First-principles data

B2AsP [P-4m2], (103) face; r2SCAN+rVV10 (remark: may be polar); surface formation energy 2.07 J/m²
Zr7Al3N11 [P31m], wavelength: 555, thickness: 200; DFT-r2SCAN; lowest plasma energy E_p over electric-field directions 0.02 eV; second-largest principal plasma energy ħω_p as a fraction of the largest 1; reflectance (555 nm) 23 %; plasmonic FOM (−Re ε/Im ε) at 555 nm 0.03; CIELAB lightness 58; a* (CIE 1976 L*a*b*) 24
Ba3RuOH6 [P4/mbm]; r2SCAN, with independent particles; optical constant k of the film at 193 nm 1.09; index of refraction of the film at 193 nm 2.03
NbRaO3 [Pm-3m]; DFT-r2SCAN; transparency bandwidth above the lowest plasmon energy 2.51 eV; energy width of the hyperbolic regime 0.00 eV; C* 76; CIELAB lightness 43; a* (CIE 1976 L*a*b*) 70; b* 30
Sr2PtAs2 [Cmc21], (001) surface; r2SCAN+rVV10; surface formation energy 0.66 J/m²
Au3KRb3Br [R-3m]; DFT-r2SCAN; volume per atom 34.1 Å3/atom
WRb2SeO6 [Pnma], temperature: 300; Boltzmann equation in PET-MAD, on a structure that the potential relaxed and DFT didn't; relative coherence contribution to the lattice thermal conductivity at room temperature (BTE, machine-learned potential) 31.10 %; 4ph share of the total scattering rate of heat-carrying phonons at room temperature (phonon BTE with an ML potential) 16.2 %; thermal-conductivity-weighted median phonon mean free path at room temperature from the BTE with a machine-learning interatomic potential 2.0 nm; BTE-calculated a-axis lattice thermal conductivity κ_L at room temperature using a machine learning potential (MLP) 1.77 W/(m K); b-axis lattice thermal conductivity at room temperature (machine-learned interatomic potential, phonon BTE) 0.47 W/(m K); c-axis lattice thermal conductivity at room temperature from the Boltzmann transport equation with a machine-learned potential 0.46 W/(m K)
Cu4TlTeSe2 [P4/mmm], (001) face; DFT-r2SCAN; surface formation energy 0.19 J/m²
Ti4ON4 [I4/m], spin-orbit: if heavy; phonons alone in r2SCAN, at 300 K; phonon-limited electrical resistivity at room temperature 29.45 uOhm cm; electron MFP at room temperature (r²SCAN, incl. SOC correction if any) 5.2 nm
gugiaite (BeCa2Si2O7); DFT-r2SCAN; bulk elastic modulus 118 GPa
AlScGe [Cmcm]; DFT-r2SCAN; electrical resistivity at 300 K 20.6 uOhm cm
HfK2O3 [Cmc2_1]; r2SCAN0; magnetization M 0.00 μ_B/atom
MgAg2SiS4 [I-4]; r2SCANh; calculated direct gap E_g^dir 3.19 eV; mass density 3.80 g/cm3; formation energy ΔE_cp relative to the most competing phases 3 meV atom⁻¹
WMg5C4 [Pmmn], (101) face; DFT-r2SCAN; surface formation energy 1.54 J/m²
SnGeSeS [P21/m]; r2SCAN+rVV10; bulk elastic modulus 30 GPa
Ta2CrCo20B6 [Fm-3m]; DFT-r2SCAN (remark: the magnetic order is undecided); maximum on-site magnetic moment 2.92 μB; volume magnetization μ_0M 0.73 T; absolute DOS spin polarization at E_F 38 %; energy advantage of parallel spin alignment over the best alternative arrangement -1 meV per magnetic atom
LuTiN2 [R-3m]; DFT-r2SCAN; energy width of the hyperbolic regime 0.00 eV; C* 4; CIELAB lightness 53; a* (CIE 1976 L*a*b*) 4; b* 0.0; lowest plasma energy E_p over electric-field directions 5.33 eV
BeMgF4 [Cmcm]; DFT-HSE06; calculated direct gap E_g^dir 9.78 eV
NiK2H4 [I4/mmm]; DFT-r2SCAN; volume per atom 17.3 Å3/atom
GdInWO6 [Pna21]; DFT-r2SCAN; bulk elastic modulus 161 GPa
BaTe2O4F2·H2O [C2/c]; DD-r2SCANH with spin-orbit coupling; calculated E_gap 6.56 eV
BeZnTe2 [I-42d], temperature: 300; DFT-r2SCAN; phonon thermal conductivity along the c axis at room temperature from r2SCAN Boltzmann transport calculations 15.13 W/(m K)
BeZn3B6O13 [R3m]; DFT-PBEsol; bulk elastic modulus 177 GPa
CdZnSb4 [P41], temperature: 600, bands: hse06, carriers: electrons, doping: 19; strained cells' stresses (r2SCAN+rVV10); longitudinal (P-wave) modulus fed into AMSET 70 GPa
BiSbTe2Se [R3m]; r2SCAN+rVV10; ΔE_f -0.24 eV per atom
TbAu3In2 [P63/mmc], wavelength: 633, thickness: 10; PBEsol, from the optical spectrum; conduction-electron plasma energy 4.42 eV
Ni4ScLuB4C2 [P4/mmm]; DFT-r2SCAN; shear elastic modulus 81 GPa; Young's modulus 214 GPa
orthorhombic Ba2SiO4 [Pnma], temperature: 300; DFT-HSE06; highest principal lattice thermal conductivity at room temperature from the Peierls–Boltzmann equation with the HSE06 hybrid functional 1.01 W/(m K); direction-averaged LTC in the isotopically pure limit at room temperature (phonon BTE at the HSE06 level) 0.90 W/(m K); four-phonon scattering fraction for heat-carrying phonons at room temperature (BTE, HSE06) 24.5 %; phonon mean free path at 50% cumulative lattice thermal conductivity at room temperature (BTE, HSE06) 2.6 nm; 300 K lattice thermal conductivity (LTC) along a from the Peierls–Boltzmann equation using HSE06 1.01 W/(m K); κ_L along b at room temperature (BTE, HSE06) 0.91 W/(m K)
In5As3P2 [C2]; r2SCAN+rVV10; bulk elastic modulus 64 GPa
V3CrCa4O12 [I4_1/a]; r2SCAN+U; maximum on-site magnetic moment 2.54 μB; volume magnetization μ_0M 0.23 T; absolute DOS spin polarization at E_F 100 %; energy advantage of parallel spin alignment over the best alternative arrangement 10 meV per magnetic atom
wurtzite MgTe [P63mc]; DFT-r2SCAN; mass density 3.73 g/cm3; formation energy ΔE_cp relative to the most competing phases -526 meV atom⁻¹; atomization energy per atom 3.05 eV per atom [lab value: density = 3.85 g/cm³ (wurtzite); MgTe (phase not stated): cohesive energy = 571 kJ/mol, or 2.96 eV per atom (heats of formation)]
InI3 (indium(III) iodide) [P-3]; DFT-HSE06; calculated direct gap E_g^dir 1.93 eV